Calculated properties

compound  space group  case  theory  result
RuPtCo4Si6  I-42m  -  PET-OMat-S (machine-learned potential)  formation energy per atom -0.31 eV per atom
HfTi2V2N5  R3m  under biaxial strain of +1.6% in the (0001) plane  rev-vdW-DF2  near-Fermi-level density of states (DOS, window half-width ≈ 0.2 eV) 0.641 states/eV per atom